Computed values

Q: What does TASK give for RuHf7 [I4/mmm, No. 139]?
A: The theoretical band gap is 0.0 eV.